Computed values

rhombohedral LaAlO<sub>3</sub> (space group #167), +2% [11-20] uniaxial strain, lateral dimensions fixed by DFT-r2SCAN -> mean nearest-neighbour distance 2.032 Å, shortest O–neighbor distance in the first coordination shell 1.908 Å, first-shell O bond distance (max.) 1.922 Å
Zr<sub>5</sub>Ni<sub>3</sub> intermetallic (space group #123), using the Ti<sub>5</sub>Ni<sub>3</sub> cell parameters by DFT-PBEsol -> mean nearest-neighbour distance 2.548 Å, mean distance between the Zr site and its first-shell neighbors 2.787 Å
B<sub>4</sub>N<sub>2</sub>PAs (space group #160), -1.5% [0001] uniaxial strain, lateral dimensions fixed by DFT-HSE06 -> mean nearest-neighbour distance 1.695 Å, shortest As–neighbor distance in the first coordination shell 1.891 Å, first-shell As bond distance (max.) 2.025 Å
PdCuGa<sub>2</sub> intermetallic (space group #123), using the PdCuAl<sub>2</sub> cell parameters by DFT-r2SCAN -> mean nearest-neighbour distance 2.604 Å, Ga-site bond length averaged over the 8 nearest neighbours 2.604 Å
AlPSiS (space group #156), using the AlAsSiS cell parameters by r2SCAN+D3(BJ) -> mean nearest-neighbour distance 2.310 Å, P-site bond length averaged over the 3 nearest neighbours 2.308 Å
Co<sub>6</sub>Zn<sub>3</sub>Si<sub>2</sub>Ge (space group #65), biaxially strained by +2% in the (001) plane, cell otherwise fixed by DFT-r2SCAN -> mean nearest-neighbour distance 2.402 Å, shortest Co–neighbor distance in the first coordination shell 2.346 Å, first-shell Co bond distance (max.) 2.845 Å
TiNiCo<sub>5</sub> intermetallic (space group #123), using the TiNiPt<sub>5</sub> cell parameters by DFT-r2SCAN (remark: doubtful) -> mean nearest-neighbour distance 2.612 Å, mean distance between the Co site and its first-shell neighbors 2.704 Å
Ca<sub>3</sub>STe<sub>2</sub> (space group #164), using the Sr<sub>3</sub>STe<sub>2</sub> cell parameters by DFT-r2SCAN -> mean nearest-neighbour distance 3.216 Å, Ca-site bond length averaged over the 6 nearest neighbours 3.247 Å
SrRhF<sub>6</sub> (strontium rhodium fluoride) (space group #148), using the CaRhF<sub>6</sub> cell parameters by DFT-r2SCAN -> mean nearest-neighbour distance 1.977 Å, Sr-site bond length averaged over the 6 nearest neighbours 2.436 Å
La<sub>2</sub>Ge<sub>2</sub>Se (space group #166), +0.75% shear deformation between [0001] and [11-20] by DFT-r2SCAN -> mean nearest-neighbour distance 2.891 Å, shortest La–neighbor distance in the first coordination shell 3.136 Å, first-shell La bond distance (max.) 3.359 Å
AuCu<sub>2</sub>In intermetallic (space group #47), using the AuAg<sub>2</sub>In cell parameters by DFT-r2SCAN -> mean nearest-neighbour distance 2.903 Å, Cu-site bond length averaged over the 12 nearest neighbours 2.964 Å
BiSeCl (space group #186), using the BiSeBr cell parameters by HSE06+D3 -> mean nearest-neighbour distance 2.867 Å, Cl-site bond length averaged over the 3 nearest neighbours 2.933 Å
Y<sub>3</sub>C (yttrium carbide) (space group #167), using the Y<sub>3</sub>O cell parameters by DFT-r2SCAN -> mean nearest-neighbour distance 2.462 Å, C-site bond length averaged over the 6 nearest neighbours 2.462 Å
NiAl intermetallic (space group #59), using the NiSi cell parameters by DFT-PBEsol -> mean nearest-neighbour distance 2.291 Å, Al-site bond length averaged over the 6 nearest neighbours 2.375 Å
GeAsSe (space group #52), +2.25% [010] uniaxial strain, lateral dimensions fixed by r2SCAN+D3(BJ) -> mean nearest-neighbour distance 2.399 Å, shortest As–neighbor distance in the first coordination shell 2.463 Å, first-shell As bond distance (max.) 2.480 Å
Ba<sub>2</sub>TiMnO<sub>6</sub> (barium titanium manganese oxide) (space group #225), using the Ba<sub>2</sub>ZrMnO<sub>6</sub> cell parameters by DFT-r2SCAN -> mean nearest-neighbour distance 2.172 Å, Ti-site bond length averaged over the 6 nearest neighbours 2.041 Å